Task: estimate the PBEsol result for a (0001) slab of scandium oxide (P-3m1) (5.6 Å thick layer).
Answer: ionization energy 7.12 eV

Q: What does HSEsol give for the (100) surface of InGa4As5 (Imm2) (8.3 Å film)?
A: The ionization energy is 5.44 eV.

Task: estimate the r2SCAN result for a (11-20) slab of ordered InP0.5As0.5 (R3m) (6.4 Å thick layer).
Answer: ionization energy 5.28 eV

Q: What does PBEsol give for an atomically thin sheet of Ga6TeS2Se3?
A: The ionization energy is 5.79 eV.

Q: What does PBE give for the (010) surface of Pb2O3 (P21/c) (8.6 Å film)?
A: The ionization energy is 5.30 eV.

Q: What does HSE06@PBE give for an atomically thin sheet of Al4InGaTe2Se4 (remark: doubtful)?
A: The ionization energy is 5.92 eV.

Q: What does PBE+D3(BJ) give for a (110) slab of cubic CsO4Cl (11.4 Å thick layer) (remark: doubtful: the cells may differ in a second way, such as a distortion that only some of them made, so their differences needn't come from the stated change)?
A: The ionization energy is 6.65 eV.

Q: What does PBE give for a (110) slab of hawleyite (cadmium sulfide) (14.5 Å thick layer)?
A: The ionization energy is 5.98 eV.
When CdS (phase not stated) is measured, the ionisation energy is 6.7 eV (single crystal, (110) face, 1x1 surface).